Computed values

| crystal | space group | system | method | remark | result |
|---|---|---|---|---|---|
| (010) ZrTi₃O₈ surface | Cmmm, no. 65 | 10.0 Å film | DFT-PBE | - | nearest-neighbor distance averaged over all atoms 1.924 Å; slab thickness between the outermost nuclei 9.087 Å; minimum atomic pair distance r_min 1.841 Å |
| cobalt monosilicide | - | slab cut parallel to the (001) plane, about 9 Å thick, with Fe for the outermost Co | DFT-PBEsol | - | nearest-neighbor distance averaged over all atoms 2.287 Å; vertical height h between the lowest and highest atoms 7.339 Å; nearest-neighbor distance between a substituted site and the rest of the film 2.283 Å |
| (112̄0) potassium chromium disulfide surface | R3̄m, no. 166 | 5.4 Å film | DFT-r2SCAN | - | nearest-neighbor distance averaged over all atoms 2.504 Å; slab thickness between the outermost nuclei 4.760 Å; minimum atomic pair distance r_min 2.240 Å |
| tetragonal LaVO4 | I41/amd | (100) surface, 3.8 Å film | DFT-PBE | - | nearest-neighbor distance averaged over all atoms 1.834 Å; slab thickness between the outermost nuclei 2.552 Å; minimum atomic pair distance r_min 1.704 Å |
| (010) NbW₂Mo₂ surface | Fmmm, no. 69 | 6.7 Å film | DFT-PBEsol | - | nearest-neighbor distance averaged over all atoms 2.691 Å; slab thickness between the outermost nuclei 4.632 Å; minimum atomic pair distance r_min 2.671 Å |
| (112̄0) AuInTe₂ surface | R3m, no. 160 | 6.8 Å film | DFT-PBEsol | - | nearest-neighbor distance averaged over all atoms 2.711 Å; slab thickness between the outermost nuclei 5.299 Å; minimum atomic pair distance r_min 2.659 Å |
| (100) Pb₅Se₃Te₂ surface | C2/m, no. 12 | 6.4 Å film | DFT-PBEsol | - | nearest-neighbor distance averaged over all atoms 2.836 Å; slab thickness between the outermost nuclei 4.684 Å; minimum atomic pair distance r_min 2.695 Å |
| galena (lead(II) sulfide) | Fm3̄m, no. 225 | (001) surface plane, 11.8 Å film | DFT-PBEsol | - | nearest-neighbor distance averaged over all atoms 2.720 Å; slab thickness between the outermost nuclei 8.747 Å; minimum atomic pair distance r_min 2.712 Å |
| (100) anti-rutile dititanium nitride surface | - | 4.9 Å film | DFT-PBEsol | - | nearest-neighbor distance averaged over all atoms 2.004 Å; slab thickness between the outermost nuclei 3.712 Å; minimum atomic pair distance r_min 1.964 Å |
| (100) LaNi₂Ge₂ surface | I4/mmm, no. 139 | 8.3 Å film | DFT-PBEsol | - | nearest-neighbor distance averaged over all atoms 2.448 Å; slab thickness between the outermost nuclei 6.608 Å; minimum atomic pair distance r_min 2.317 Å |
| (112̄0) TaAl surface | R3̄m, no. 166 | 8.8 Å film | DFT-PBE | - | nearest-neighbor distance averaged over all atoms 2.772 Å; slab thickness between the outermost nuclei 7.125 Å; minimum atomic pair distance r_min 2.719 Å |
| antimony | - | slab cut parallel to the (112̄0) plane, about 11 Å thick, with Bi for the outermost Sb | DFT-PBE | - | nearest-neighbor distance averaged over all atoms 2.920 Å; vertical height h between the lowest and highest atoms 8.598 Å; nearest-neighbor distance between a substituted site and the rest of the film 3.058 Å |
| (010) Ta₂WMoSi₈ surface | Cmm2, no. 35 | 12.0 Å film | DFT-r2SCAN | - | nearest-neighbor distance averaged over all atoms 2.538 Å; slab thickness between the outermost nuclei 10.34 Å; minimum atomic pair distance r_min 2.491 Å |
| TiMoN2O2 | C2/m | (001) surface, 12.6 Å film | DFT-PBEsol | - | nearest-neighbor distance averaged over all atoms 1.840 Å; slab thickness between the outermost nuclei 10.92 Å; minimum atomic pair distance r_min 1.724 Å |
| (100) tungsten diarsenide surface | C2/m, no. 12 | 12.0 Å film | DFT-PBE | - | nearest-neighbor distance averaged over all atoms 2.578 Å; slab thickness between the outermost nuclei 10.44 Å; minimum atomic pair distance r_min 2.513 Å |
| (112̄0) Ga₄P₂AsSb surface | R3m, no. 160 | 6.0 Å film | DFT-PBEsol | - | nearest-neighbor distance averaged over all atoms 2.405 Å; slab thickness between the outermost nuclei 4.957 Å; minimum atomic pair distance r_min 2.319 Å |
| (110) C11b Cr₂Al surface | I4/mmm, no. 139 | 8.3 Å film | DFT-PBEsol | doubtful | nearest-neighbor distance averaged over all atoms 2.327 Å; slab thickness between the outermost nuclei 6.607 Å; minimum atomic pair distance r_min 2.193 Å |
| (001) FeTi₂S₂Se₂ surface | C2/m, no. 12 | 15.7 Å film | DFT-PBEsol | doubtful | nearest-neighbor distance averaged over all atoms 2.343 Å; slab thickness between the outermost nuclei 15.23 Å; minimum atomic pair distance r_min 2.278 Å |
| (001) scheelite lutetium orthovanadate surface | - | 11.0 Å film | DFT-r2SCAN | - | nearest-neighbor distance averaged over all atoms 1.811 Å; slab thickness between the outermost nuclei 10.06 Å; minimum atomic pair distance r_min 1.701 Å |
| Bi₃SbTe₆ | Pm, no. 6 | free-standing 2D crystal, 1 layer | r2SCAN+D3(BJ) | - | nearest-neighbor distance averaged over all atoms 3.054 Å; vertical height h between the lowest and highest atoms 7.531 Å; unit-cell parameter a 4.343 Å; lattice constant b 7.535 Å |
| (110) nickel disilicide surface | Fm3̄m, no. 225 | 11.5 Å film | DFT-PBEsol | - | nearest-neighbor distance averaged over all atoms 2.297 Å; slab thickness between the outermost nuclei 9.549 Å; minimum atomic pair distance r_min 2.257 Å |
| (112̄0) HfZrC₂ surface | P6̄m2, no. 187 | 8.3 Å film | DFT-PBEsol | - | nearest-neighbor distance averaged over all atoms 2.228 Å; slab thickness between the outermost nuclei 6.630 Å; minimum atomic pair distance r_min 2.142 Å |
| stishovite (SiO2) | P42/mnm | (001) surface, 6.7 Å film | DFT-PBEsol | - | nearest-neighbor distance averaged over all atoms 1.714 Å; slab thickness between the outermost nuclei 5.636 Å; minimum atomic pair distance r_min 1.669 Å |
| (0001) BaPb₃ surface | R3̄m, no. 166 | 14.2 Å film | DFT (LDA) | - | nearest-neighbor distance averaged over all atoms 3.325 Å; slab thickness between the outermost nuclei 11.02 Å; minimum atomic pair distance r_min 3.174 Å |